At the PET-OMAD-S (machine-learned potential) level, tetragonal WAl intermetallic (space group #129) shows an elastic constant C44 of 129.9 GPa, a Poisson's ratio (Hill average) of 0.308, a longitudinal speed of sound in a polycrystal of 5.030 km/s, a transverse speed of sound in a polycrystal of 2.648 km/s and an elastic Debye temperature of 356.1 K.
At the HSE06 level, HfRuFe4 (space group F-43m) shows an elastic constant C44 of 88.04 GPa, a largest spin moment on one atom of 3.052 μB, a Poisson's ratio (Hill average) of 0.274, a longitudinal speed of sound in a polycrystal of 5.418 km/s, a transverse speed of sound in a polycrystal of 3.024 km/s and an elastic Debye temperature of 415.0 K.